When wurtzite Al₀.₆₇Sc₀.₃₃N co-doped with Hf on 8.33% of cation sites and C on 8.33% of anion sites (cell and ions relaxed to zero stress, single Al₂₈Sc₁₆Hf₄C₄N₄₄ SQS cell) is calculated with r²SCAN, the v_L along c at constant D is 7.69 km s⁻¹.